Computed values

ordered HgTe0.25Se0.75 in No. 215; PET-OMAD-S (machine-learned potential); G_VRH 13.78 GPa; polycrystalline Young's modulus (Hill) 37.68 GPa; highest Γ-point phonon frequency of the simulation cell 161.6 cm⁻¹; energy of mixing ΔE_mix (reference states: HgTe and HgSe, both in space group F-43m) 7.097 meV/atom; Hill-averaged Poisson ratio 0.367; longitudinal sound speed in the polycrystalline material 2.864 km s⁻¹
ordered ZnS0.75Te0.25 in No. 156; PET-OMat-S (machine-learned potential); G_VRH 28.32 GPa; polycrystalline Young's modulus (Hill) 73.13 GPa; C11 95.24 GPa; C12 40.05 GPa; C13 34.76 GPa; C33 116.7 GPa
Ga2BAl3N6 in P31m; PET-MAD-S 1.6 (machine-learned potential); G_VRH 138.4 GPa; polycrystalline Young's modulus (Hill) 339.5 GPa; highest Γ-point phonon frequency of the simulation cell 828.6 cm⁻¹; energy of mixing ΔE_mix (reference states: GaAlN2 and BAlN2, both in space group P3m1) -32.96 meV/atom; Hill-averaged Poisson ratio 0.226; Vickers hardness HV from an empirical formula 20.90 GPa
ordered Sn0.25Si0.25Ge0.5O2 in No. 47; rigid-ion Morse (force field); G_VRH 134.8 GPa; polycrystalline Young's modulus (Hill) 346.5 GPa; highest Γ-point phonon frequency of the simulation cell 988.8 cm⁻¹; energy of mixing ΔE_mix (reference states: SnSi3O8 and SnGe3O8, both in space group Pmmm) 18.72 meV/atom
Ga2AsN in P-4m2; GGA-PBEsol; G_VRH 49.68 GPa; polycrystalline Young's modulus (Hill) 128.7 GPa; energy of mixing ΔE_mix (reference states: GaAs and GaN, both in space group F-43m) 321.5 meV/atom; Hill-averaged Poisson ratio 0.295; longitudinal sound speed in the polycrystalline material 5.440 km s⁻¹; aggregate shear-wave velocity VS 2.932 km s⁻¹
WHfN2 in No. 187; PET-OMat-S (machine-learned potential); G_VRH 190.0 GPa; polycrystalline Young's modulus (Hill) 472.2 GPa; C11 560.3 GPa; C12 146.5 GPa; C13 184.9 GPa; C33 608.5 GPa
Ni2Co2FeAl3 in No. 107; SevenNet-l3i5 (machine-learned potential); G_VRH 56.60 GPa; polycrystalline Young's modulus (Hill) 153.2 GPa; highest Γ-point phonon frequency of the simulation cell 315.0 cm⁻¹; Hill-averaged Poisson ratio 0.353; longitudinal sound speed in the polycrystalline material 6.200 km s⁻¹; aggregate shear-wave velocity VS 2.953 km s⁻¹
ordered Si0.125Ge0.875 in No. 215; PET-OMat-S (machine-learned potential); G_VRH 44.98 GPa; polycrystalline Young's modulus (Hill) 107.3 GPa; mixing enthalpy (reference states: Si and Ge, both in space group Fd-3m) 9.880 meV/atom; Hill-averaged Poisson ratio 0.193; Vickers hardness HV from an empirical formula 6.793 GPa; longitudinal sound speed in the polycrystalline material 4.984 km s⁻¹
ordered Ta1.5Nb1.5P2N in No. 1; PET-OMat-S (machine-learned potential); G_VRH 108.9 GPa; polycrystalline Young's modulus (Hill) 280.1 GPa; highest Γ-point phonon frequency of the simulation cell 464.4 cm⁻¹; energy of mixing ΔE_mix (reference states: TaNbP2 and TaNbN2, both in space group C2) 267.6 meV/atom; Hill-averaged Poisson ratio 0.286; longitudinal sound speed in the polycrystalline material 6.248 km s⁻¹
ordered Cd0.2Hg0.4Zn0.4Te in No. 8; PET-OMat-S (machine-learned potential); G_VRH 16.25 GPa; polycrystalline Young's modulus (Hill) 42.46 GPa; Hill-averaged Poisson ratio 0.306; longitudinal sound speed in the polycrystalline material 3.032 km s⁻¹; aggregate shear-wave velocity VS 1.603 km s⁻¹; elastic Debye temperature θD 165.2 K
AlGa3In2P6 in No. 5; GFN1-xTB (tight binding); G_VRH 34.60 GPa; polycrystalline Young's modulus (Hill) 89.47 GPa; highest Γ-point phonon frequency of the simulation cell 381.4 cm⁻¹; Hill-averaged Poisson ratio 0.293; Vickers hardness HV from an empirical formula 5.225 GPa; longitudinal sound speed in the polycrystalline material 5.513 km s⁻¹
AlGa5N6 in No. 146; GFN1-xTB (tight binding); G_VRH 51.98 GPa; polycrystalline Young's modulus (Hill) 132.4 GPa; C11 174.2 GPa; C12 64.73 GPa; C13 50.30 GPa; C33 199.0 GPa
Mo3W2Al in No. 6; SevenNet-0 (machine-learned potential); G_VRH 20.75 GPa; polycrystalline Young's modulus (Hill) 60.55 GPa; highest Γ-point phonon frequency of the simulation cell 282.5 cm⁻¹; energy of mixing ΔE_mix (reference states: WMo and AlMo, both in space group P2/m) 10.78 meV/atom; Hill-averaged Poisson ratio 0.459; longitudinal sound speed in the polycrystalline material 4.814 km s⁻¹
LaSi2TaO8 in No. 119; SevenNet-0+D3(BJ) (machine-learned potential); G_VRH 64.04 GPa; polycrystalline Young's modulus (Hill) 172.8 GPa; C11 349.4 GPa; C12 67.48 GPa; C13 128.1 GPa; C33 390.0 GPa
In3MgAg8La4 in No. 221; PET-MAD-S 1.6 (machine-learned potential); G_VRH 7.85 GPa; polycrystalline Young's modulus (Hill) 22.60 GPa; highest Γ-point phonon frequency of the simulation cell 168.2 cm⁻¹; Hill-averaged Poisson ratio 0.440; longitudinal sound speed in the polycrystalline material 3.043 km s⁻¹; aggregate shear-wave velocity VS 0.995 km s⁻¹
Sc2AsPO8 in I-4m2; MACE-MPA-0 (machine-learned potential); G_VRH 64.44 GPa; polycrystalline Young's modulus (Hill) 167.8 GPa; highest Γ-point phonon frequency of the simulation cell 998.9 cm⁻¹; energy of mixing ΔE_mix (reference states: ScPO4 and ScAsO4, both in space group I41/amd) 1.532 meV/atom; Hill-averaged Poisson ratio 0.302; longitudinal sound speed in the polycrystalline material 7.640 km s⁻¹
ordered Sn0.625Ge0.125Si0.25 in No. 8; SevenNet-l3i5 (machine-learned potential); G_VRH 18.16 GPa; polycrystalline Young's modulus (Hill) 48.41 GPa; highest Γ-point phonon frequency of the simulation cell 295.9 cm⁻¹; energy of mixing ΔE_mix (reference states: Ge3Si and Sn3Si, both in space group R3m) 0.341 meV/atom; Hill-averaged Poisson ratio 0.333; Vickers hardness HV from an empirical formula 2.741 GPa
Sc4InGa in P-6m2; MACE-MPA-0 (machine-learned potential); G_VRH 40.95 GPa; polycrystalline Young's modulus (Hill) 102.3 GPa; C11 115.6 GPa; C12 54.84 GPa; C13 35.60 GPa; C33 129.7 GPa
CsRbNi2Cl6 in P-6m2; r²SCAN+rVV10; G_VRH 11.36 GPa; polycrystalline Young's modulus (Hill) 29.38 GPa; highest Γ-point phonon frequency of the simulation cell 291.6 cm⁻¹; largest local magnetic moment (spin contribution) 1.595 Bohr magnetons; energy of mixing ΔE_mix (reference states: RbNiCl3 and CsNiCl3, both in space group P63/mmc) 2.667 meV/atom; Hill-averaged Poisson ratio 0.293
SnSe2 in Fd-3m; GGA-PBE; G_VRH 19.00 GPa; polycrystalline Young's modulus (Hill) 47.19 GPa; C11 48.08 GPa; C12 21.70 GPa; C44 24.26 GPa; Hill-averaged Poisson ratio 0.242
half-Heusler PdScSb; MACE-MPA-0 (machine-learned potential); G_VRH 35.21 GPa; polycrystalline Young's modulus (Hill) 94.14 GPa; C11 127.8 GPa; C12 80.25 GPa; C44 45.81 GPa; Hill-averaged Poisson ratio 0.337
ordered Hg0.8Zn0.2S in No. 160; Stillinger-Weber (force field); G_VRH 26.19 GPa; polycrystalline Young's modulus (Hill) 70.54 GPa; C11 115.3 GPa; C12 58.33 GPa; C13 55.82 GPa; C33 119.7 GPa
AlSc3ZnMgO8 in No. 160; SevenNet-l3i5 (machine-learned potential); G_VRH 71.71 GPa; polycrystalline Young's modulus (Hill) 185.3 GPa; highest Γ-point phonon frequency of the simulation cell 620.5 cm⁻¹; energy of mixing ΔE_mix (reference states: MgZnAl4O8 and MgZnSc4O8, both in space group F-43m) 37.76 meV/atom; Hill-averaged Poisson ratio 0.292; longitudinal sound speed in the polycrystalline material 7.936 km s⁻¹
AlNiRuTi in No. 99; PET-OMat-S (machine-learned potential); G_VRH 87.89 GPa; polycrystalline Young's modulus (Hill) 226.3 GPa; C11 289.2 GPa; C12 126.8 GPa; C13 114.3 GPa; C33 308.9 GPa
Ga2AlBP4 in Pm; PET-MAD-S 1.6 (machine-learned potential); G_VRH 62.10 GPa; polycrystalline Young's modulus (Hill) 152.4 GPa; energy of mixing ΔE_mix (reference states: GaBP2 and GaAlP2, both in space group Pmc21) 71.28 meV/atom
PtCoCuNi5 in I212121; PET-OMat-S (machine-learned potential); G_VRH 82.15 GPa; polycrystalline Young's modulus (Hill) 216.1 GPa; highest Γ-point phonon frequency of the simulation cell 270.6 cm⁻¹; energy of mixing ΔE_mix (reference states: PtCoNi6 and PtCoCu6, both in space group P4/mmm) 12.72 meV/atom; Hill-averaged Poisson ratio 0.316; longitudinal sound speed in the polycrystalline material 5.275 km s⁻¹
Al2NP in No. 156; PET-OMAD-S (machine-learned potential); G_VRH 45.12 GPa; polycrystalline Young's modulus (Hill) 119.2 GPa; C11 166.3 GPa; C12 76.52 GPa; C13 66.82 GPa; C33 264.2 GPa
HfSiC2 in No. 156; GGA-PBEsol; G_VRH 34.23 GPa; polycrystalline Young's modulus (Hill) 96.43 GPa; C11 296.7 GPa; C12 103.4 GPa
ordered Ga0.4Al0.6P0.8As0.2 in No. 8; PET-MAD-S 1.6 (machine-learned potential); G_VRH 46.64 GPa; polycrystalline Young's modulus (Hill) 116.2 GPa; Hill-averaged Poisson ratio 0.246; Vickers hardness HV from an empirical formula 7.042 GPa; longitudinal sound speed in the polycrystalline material 6.440 km s⁻¹; aggregate shear-wave velocity VS 3.738 km s⁻¹
Nb2ScLaO8 in No. 5; MACE-MPA-0 (machine-learned potential); G_VRH 40.44 GPa; polycrystalline Young's modulus (Hill) 109.6 GPa; Hill-averaged Poisson ratio 0.355; longitudinal sound speed in the polycrystalline material 5.793 km s⁻¹; aggregate shear-wave velocity VS 2.747 km s⁻¹; elastic Debye temperature θD 392.8 K
ordered Al0.5In0.5P in No. 115; WC; G_VRH 37.76 GPa; polycrystalline Young's modulus (Hill) 97.00 GPa; energy of mixing ΔE_mix (reference states: AlP and InP, both in space group F-43m) 11.24 meV/atom; Hill-averaged Poisson ratio 0.285; longitudinal sound speed in the polycrystalline material 5.856 km s⁻¹; aggregate shear-wave velocity VS 3.213 km s⁻¹
ordered In0.5Ga0.5AlO3 in No. 8; MACE-MPA-0 (machine-learned potential); G_VRH 69.61 GPa; polycrystalline Young's modulus (Hill) 181.2 GPa; highest Γ-point phonon frequency of the simulation cell 769.4 cm⁻¹; energy of mixing ΔE_mix (reference states: GaAlO3 and InAlO3, both in space group C2/m) 21.44 meV/atom; Hill-averaged Poisson ratio 0.301; longitudinal sound speed in the polycrystalline material 7.054 km s⁻¹